Computed values

Ni-terminated δ-Ni2Si(100) (axes b < a < c) precovered with 5.7 Cl per nm² with adsorbed atomic H (1.05 nm² of surface per periodic cell) was studied in rev-vdW-DF2, where its q_Bader(ads) equals -0.19 e, its work-function difference between the surface with and without the adsorbate equals -0.05 eV and its highest harmonic vibrational frequency of the adsorbate equals 1341 1/cm.
Within HSE06 on r2SCAN+rVV10 geometries, Y-substituted Pbca HfO2 (antipolar orthorhombic), Y/(all cations) = 12.5%, compensating O vacancy site fraction = 3.12% (lattice-matched to the polar phase's (001) plane under +2% biaxial strain, own minimum-energy orientation, cation disorder from a single Hf28Y4O62 SQS) (remark: not checked against measurements) is found to have an E_HOMO − E_HOMO(polar Pca2_1 film), anion-aligned of -0.05 eV and a lowest unoccupied level relative to that of the polar Pca21 film, aligned at the anions of 0.13 eV.